1. Cd2Hg4Zn6Te5Se7 in C2: N12 (remark: doubtful: it includes the strain energy of another functional's geometry) mixing energy relative to CdHg2Zn3Se6 and CdHg2Zn3Te6 in the Pmm2 structure 7.192 meV/atom